Calculated properties

compound	case	method	remark	segregation energy from a substitutional site in bulk Cu (negative if bound) [eV]
Mn solute at a Σ27 [1-10](115) symmetric tilt GB in FCC Cu	on the most open Cu site of the GB, 1 solute/1.00 nm²	r²SCAN	this method missed its lab check	-0.30